Task: estimate the r2SCAN result for AuAgIn (I4mm).
Answer: cell parameter a 3.629 Å and unit-cell edge length c 8.744 Å

Q: What does HSE06 give for a Pt3Ag(11-20) slab (R-3m) (8.3 Å thick layer)?
A: The workfunction is 4.87 eV.

Task: estimate the MS-PBEl result for ZrW2Mo3N6 (P312).
Answer: average volume per atom 10.4 A^3/atom

Task: estimate the MEAM (force field) result for the (110) surface of Pd5Cu4 (I4/mmm) (11.4 Å film).
Answer: surface energy 1.62 J m⁻²

Q: What does r2SCAN give for ordered K0.4Li0.6Br (C2/m)?
A: The computed max. energy gap near EF is 5.357 eV and the computed energy gap between occupied and unoccupied states is 5.357 eV.

Task: estimate the vdW-DF2 result for AuAg6Zn2 (C2/m) (remark: doubtful).
Answer: density of states within about 0.2 eV of the Fermi energy 0.238 states/eV per atom

Task: estimate the r2SCAN result for CuAsSe2 (Pna2_1) (remark: doubtful: the gap is so narrow that the bands may be inverted).
Answer: hole effective mass (harmonic mean over directions) 0.724 mₑ

Q: What does HSEsol give for the Au_Pd defect in LaPdGa2Al4 (P4/mmm) (sublattice concentration 1/4)?
A: The density of states within about 0.4 eV of the Fermi energy is 0.173 states/eV per atom.